a shorted capacitor of polar (Pca21) Hf0.5Zr0.5O2 (111) between Pt(111) electrodes (6 cation planes thick, ordered alloy, fcc Pt strained to fit the film, abrupt single-domain model, polarization counted from cubic fluorite, with La in place of all the outermost cations and 1/2 O removed for each outermost cation at its top interface, polarized toward the top interface) was studied in r²SCAN+rVV10 (remark: not checked against measurements), where its mean out-of-plane polar cation-anion offset in the bulk equals 0.17 Å.
Within r²SCAN+rVV10, a w-Al<sub>0.67</sub>Sc<sub>0.33</sub>N(0001) capacitor (Mo(110) electrodes, shorted, V = 0) (8 cation planes thick, ordered alloy with zigzag chains of the rarer cation, bcc Mo strained to fit the film, single domain, with 1/3 O added for each outermost cation at its top interface, polarized away from the top interface) (remark: not checked against measurements) is found to have a mean out-of-plane polar cation-anion offset in the bulk of 0.50 Å.
a w-Al<sub>0.67</sub>Sc<sub>0.33</sub>N(0001) capacitor (Pt(111) electrodes, shorted, V = 0) (8 cation monolayers, zigzag cation ordering, fcc Pt electrodes strained to the film's in-plane lattice, abrupt single-domain, electrode metal of the first plane at the top interface swapped for Nb, P pointing from the bottom interface toward the top one) was studied in r²SCAN+rVV10 (remark: not checked against measurements), where its mean out-of-plane polar cation-anion offset in the bulk equals 0.50 Å.
an orthorhombic (Pca2_1) Hf<sub>0.5</sub>Zr<sub>0.5</sub>O<sub>2</sub>(001) ferroelectric capacitor with Au(110) electrodes at zero bias (8-cation-layer film, cation-ordered, fcc Au electrodes strained to the film's lattice, monodomain, sharp interfaces, polarization referenced to the cubic fluorite phase) was studied in r²SCAN+rVV10 (remark: not checked against measurements), where its mean out-of-plane polar cation-anion offset in the bulk equals 0.29 Å.